DFT results

Calculations on brittle cleavage parallel to the (0001) crystallographic plane of Sb (R-3m) (structure type A7, atomic plane spacing at the cut: 2.37 Å) with r²SCAN yield a rigid separation energy (at a rigid opening of 1.05 Å) of 0.137 J/m², a rigid separation energy (at a rigid opening of 1.4 Å) of 0.180 J/m², a rigid separation energy (at a rigid opening of 1.9 Å) of 0.227 J/m², a rigid separation energy (at a rigid opening of 2.6 Å) of 0.268 J/m², a rigid separation energy (at a rigid opening of 3.6 Å) of 0.290 J/m² and a rigid separation energy (rigidly separated, far apart) of 0.298 J/m².
Calculations on the reaction Mo((CH3)3CN)2(N(CH3)2)2(g) + 4 Si2Cl6(g) → MoSi2(s) + 6 SiCl4(g) + 2 CH3C(CH2)CH3(g) + 2 CH3NCH2(g) + 2 H2(g) + N2(g) with RPBE//rev-vdW-DF2 (remark: this method missed its lab check, putting depositions too far uphill) yield an electronic reaction energy of 0.76 eV, a reaction free energy with each gas at 1 bar (200 °C) of -5.26 eV, a reaction free energy with each gas at 1 bar (300 °C) of -6.32 eV and a reaction free energy with each gas at 1 bar (400 °C) of -7.38 eV.